## [Cu(C6H8N3O2)(H2O)4]+ in aqueous media, octahedral, doublet, ligand bound by 1 amine N and 1 ring N, protonated at ring N; ligand, in any protonation state: L-histidinate
ωB97M-V/SMD//B3LYP-D4 with no outer waters results
Wiberg bond order from Cu to the ligand's ring N: 0.27
Wiberg bond order from Cu to the ligand's amine N: 0.26
lowest Wiberg bond order from Cu to water: 0.06
highest Wiberg bond order from Cu to water: 0.15